According to r2SCAN molecular dynamics, one impact of a neutral 50 eV Ar atom on Si0.5Ge0.5(100)-(2×1), with one Cl on each dimer atom (incident at 75° from the normal, on a line that passes 1.96 Å from Cl 2.0 Å above the top and 1.78 Å from Cl 1.9 Å above the top, slab at 0 K) (remark: the error in the total energy is over a tenth of the energy lost; one trajectory, not a mean) has a kinetic energy of the atoms remaining in or on the target in the last MD frame (551 fs) of 1.19 eV, a rise in the system's potential energy when the run ends at 551 fs of 1.05 eV and an energy extracted by the damping forces emulating the rest of the solid over the whole 551 fs run of 1.32 eV.
According to r2SCAN molecular dynamics, one impact of a neutral 25 eV Ar atom on α-quartz SiO2(0001) with a geminal silanol density of 9.7 nm⁻² (incident along the normal, aimed at a point 0.1 Å from the highest Si atom, on a line that passes 1.36 Å from O at the top and 1.42 Å from O 0.2 Å below the top, slab at 0 K) (remark: the total energy wasn't well conserved; one trajectory, not a mean) has a kinetic energy of the atoms remaining in or on the target in the last MD frame (309 fs) of 7.11 eV, a rise in the system's potential energy when the run ends at 309 fs of 7.57 eV and an energy extracted by the damping forces emulating the rest of the solid over the whole 309 fs run of 9.75 eV.
At the r2SCAN molecular dynamics level, one impact of a neutral 25 eV Ar atom on OH-covered a-HfO2 (6.7 per nm²) (normal incidence, impact line 1.81 Å from a H atom 0.8 Å below the top and 1.95 Å from an O atom 1.2 Å below the top, slab at 0 K) (remark: the total energy wasn't well conserved; one trajectory, not a mean; a learned potential made the glass) shows a kinetic energy of the atoms remaining in or on the target in the last MD frame (241 fs) of 7.09 eV, a rise in the system's potential energy when the run ends at 241 fs of 5.77 eV and an energy extracted by the damping forces emulating the rest of the solid over the whole 241 fs run of 1.99 eV.
At the r2SCAN molecular dynamics level, one impact of a neutral 50 eV Ar atom on Cl-passivated Si(111) (one Cl per top-layer Si) (normal incidence at 0 K, aimed 0.1 Å off the highest Si, the path missing an Cl 2.1 Å above the top by 0.10 Å and a top-level Si by 0.10 Å) (remark: the slab is thin for this impact; one trajectory, not a mean) shows a kinetic energy of the atoms remaining in or on the target in the last MD frame (328 fs) of 3.88 eV, a rise in the system's potential energy when the run ends at 328 fs of 12.92 eV and an energy extracted by the damping forces emulating the rest of the solid over the whole 328 fs run of 31.56 eV.